compound & space group & case & functional & remark & calculated bandgap [eV] & expt. \\
\hline
(1 0 0) Ca2Ag3In2 surface & No. 12 & film thickness 5.1 Å & PBEsol & - & 0.00 & - \\
Hg3Zn3Se4Te2 & Cm & - & r2SCANh & - & 0.77 & - \\
Ca4SO3Cl4 & C2 & - & rev-vdW-DF2 & - & 1.95 & - \\
(0 1 0) Tl2ZrSe3 surface & No. 11 & film thickness 6.0 Å & r2SCAN+rVV10 & - & 1.72 & - \\
(0 0 1) IrIn2O6 surface & No. 136 & film thickness 19.7 Å & HSE06 & doubtful & 0.68 & - \\
ZrVMo2N4 & P2/m & - & r2SCAN & - & 0.00 & - \\
(0 0 1) AlNbO4 surface & No. 13 & film thickness 7.3 Å & PBEsol & - & 2.67 & - \\
MoIr5 & No. 12 & - & HSE06 & - & 0.00 & - \\
(0 1 0) RhSbO4 surface & No. 14 & film thickness 4.6 Å & HSE06 & - & 2.61 & - \\
(0 0 1) Mg6Ga5Al surface & No. 71 & film thickness 19.2 Å & HSE06 & - & 0.00 & - \\
(1 1 0) Mg4RhNi surface & No. 123 & film thickness 4.4 Å & HSEsol & - & 0.00 & - \\
(0 1 0) Al2Cu surface & No. 11 & film thickness 7.0 Å & HSE06 & - & 0.00 & bulk Al2Cu (Al2Cu type, I4/mcm): band gap 0 eV (a metal, no gap) \\
Zr8Bi & No. 139 & - & HSE06 & - & 0.00 & - \\
(1 0 0) stannite-type CuZn2InS4 surface & - & film thickness 10.8 Å & HSE06 & - & 2.49 & - \\
Sr2TaNbN2O4 & No. 79 & - & PBEsol+DMFT & - & 2.21 & - \\
ZnInSiN3 & Cc & - & DD-r2SCANH & - & 3.22 & - \\